Computed values

free-standing (101) slab of tetragonal (P42/nmc) Hf0.5Zr0.5O2 with 6 cation layers, indexed on a 3.6 × 3.6 × 5.2 Å cell, Hf and Zr in alternate planes, with 2 H2O taken up on each face, doped with 2 Gd for Hf and 1 O vacancy per 45 Å² cell, dopants in the second cation layer at the face with the higher vacuum level before doping
functional: r2SCAN+rVV10
remark: not checked against measurements; includes a lasting rearrangement of the host; includes a move of the O vacancy to the surface; sensitive to the arrangement of H
change in vacuum level difference upon doping (initially higher-E_vac face minus initially lower-E_vac face): -1.75 eV

rutile titanium dioxide (space group P42/mnm), Ti-site Au (AuTi), net spin 0 μB at charge +1 and 1 μB at charge 0
functional: HSE06 + one-dimensional multiphonon theory
remark: one charge is never the lowest (negative U); depends on the cell's size; a lower state was found; from an extrapolated curve; other routes probably dominate; such values missed their lab check badly, and real capture can be far faster
electron capture cross section by direct multiphonon emission at 300 K for the defect in charge state +1: 1.3e-15 cm²
electron capture cross section by direct multiphonon emission at 150 K for the defect in charge state +1: 1.3e-15 cm²
electron capture cross section by direct multiphonon emission at 450 K for the defect in charge state +1: 1.4e-15 cm²
electron capture coefficient Cn at 300 K by direct multiphonon capture, initial charge state +1: 1.6e-08 cm³/s
thermal activation energy of σn near 300 K, electron capture at q = +1: 0.00 eV

In-Ga-O in the amorphous phase (In:Ga at. ratio 2:1), O atom (neighbours Ga at 1.98 Å (which has 5 O), In at 2.08 Å (5 O), In at 2.16 Å (6 O)), defect-free, quenched sample 4, 1 eV broadening, energy scale calibrated to ZnO's measured peak
functional: r2SCAN with a full core hole
remark: such values missed their lab check; a learned potential made the glass
O K-edge onset energy (σ = 0.25 Mb): 531.69 eV
intensity-weighted mean energy of the O K-edge absorption (528–548 eV): 538.39 eV
E_peak (O K-edge XAS, peak 1 of 2): 534.1 eV
energy of the 2nd of 2 maxima in the oxygen K-edge X-ray absorption spectrum: 539.2 eV

bare Ru(0001), C atom (in C14H18Ru; bonded to H and 2 C, and to Ru of the surface; C-C 1.43 to 1.47 Å, C-surface Ru 2.19 Å) of reacted Ru(EtCp)2 (rearranged), coverage 0.99 per nm²
functional: PBEsol ΔSCF on r2SCAN+rVV10 geometries
remark: not checked against measurements; other products may be lower
core-level C 1s binding-energy shift (relative to C bonded to H, 2 C and Ru in gaseous Ru(EtCp)2, the lower in binding energy of 2 such, after adding the adsorbate-free surface's work function): -0.89 eV

amorphous indium gallium zinc oxide with an atomic ratio of In:Ga:Zn = 2:1:3, O atom (bonded to 2 In and 2 Zn; 2.66 Å from the defect) at interstitial H (charge -1; as H on metal; nearest metals Zn at 1.7 Å, Zn at 1.9 Å, Zn at 2.5 Å, Zn at 2.8 Å and Zn at 3.1 Å)
functional: DFT (r2SCAN)
remark: such values missed their lab check; a learned potential made the glass; usually not the lowest form at this charge; includes a lasting rearrangement of the glass
¹⁷O quadrupolar coupling constant C_Q: -2.01 MHz
asymmetry ηQ of the quadrupole coupling tensor: 0.34

WCl5(g) + 5/2 CH3CH2OH(g) → W(s) + 5/2 CH3CHO(g) + 5 HCl(g)
functional: RPBE//rev-vdW-DF2
remark: this method missed its lab check, putting depositions too far uphill
electronic contribution to the reaction energy: 2.47 eV
Gibbs reaction energy at 200 °C, all gases at 1 bar each: -0.81 eV
Gibbs reaction energy at 300 °C, all gases at 1 bar each: -1.35 eV
Gibbs reaction energy at 400 °C, all gases at 1 bar each: -1.90 eV

bilayer of GaSe-type GaInS2 (S-Ga-In-S from the bottom) on HfSe2 in AbC BccB stacking, sites lettered from the bottom, anions in capitals, strained to a common lattice
functional: optB86b-vdW
remark: not checked against measurements; sensitive to the choice of valence shells
energy relative to AbC AbbA stacking: 20.27 meV per unit cell
vertical distance between the nearest atomic planes of adjacent layers: 3.162 Å

bare Mo(110), Cl atom (bonded to W, and to 3 Mo of the surface; one of 2 alike) of intact adsorbed WOCl4, coverage 0.89 per nm²
functional: PBEsol ΔSCF on r2SCAN+rVV10 geometries
remark: its lab check passed, but had no case like this; partly dissociated, with a bond stretched by over 18%; at best metastable, as a reacted form is lower
Cl 2p3/2 core-level binding energy relative to EF (calibrated against one experimental peak): 199.52 eV